crystal & system & method & remark & result \\
\hline
Ru(0001) with 1.0 F per nm² on its terrace & etch step *RuF4 + *F → RuF5(g) (the Ru is an adatom, and takes F from the terrace), 1.01 nm² cell & r2SCAN+rVV10 & not checked against measurements; other bonds change too & E$_{rxn}$ to the adsorbed product state -0.02 eV \\
step with initial state CN* and final state C* + N* on Cu (111) & - & rev-vdW-DF2 & not checked against measurements & reaction energy for separately adsorbed reactants and products 3.30 eV \\
bare molybdenum(110) & reaction C4H7O* + H2 → butanal + H* at a full inhibitor layer of butanal (bound by butanal → C4H7O* + ½ H2; 5.9 per nm²), 1.54 nm² surface unit cell & optB88-vdW//r2SCAN+rVV10 & r2SCAN+rVV10 missed its lab check on layers' densities and losses; the reference surface relaxed to a lower form & reaction energy to the adsorbed products, relative to the separated reactants -0.76 eV; E(separated products) − E(separated reactants) 1.01 eV; energy of desorption of the volatile product 1.77 eV \\
c-C5H5(a) + O(a) → c-[CCHCHCHCH](a) + OH(a) on W(110) & - & RPBE//rev-vdW-DF2 & not checked against measurements & reaction energy for separately adsorbed reactants and products 1.02 eV \\